Q: What does DFT-HSE06 give for the (010) facet of Fe₄Pd₃Ni (No. 12) (slab thickness = 6.8 Å)?
A: The density of electronic states g(E) within roughly 0.2 eV on either side of the Fermi level is 0.343 states/eV per atom and the highest spin magnetic moment among all atomic sites is 3.458 Bohr magnetons.

Task: estimate the DFT-r2SCAN result for the (101) facet of Pd₄Ag₃ (No. 139) (slab thickness = 8.3 Å).
Answer: density of electronic states g(E) within roughly 0.2 eV on either side of the Fermi level 0.790 states/eV per atom

Q: What does HISS give for the (110) surface of AuZn4Ga (P4/mmm) (9.7 Å film) (remark: doubtful)?
A: The density of electronic states g(E) within roughly 0.2 eV on either side of the Fermi level is 0.220 states/eV per atom.

Q: What does DFT-PBEsol give for Pr₂O₂S (No. 164)?
A: The density of electronic states g(E) within roughly 0.2 eV on either side of the Fermi level is 2.567 states/eV per atom, the spin polarization P close to the Fermi level is 100 % and the highest spin magnetic moment among all atomic sites is 1.813 Bohr magnetons.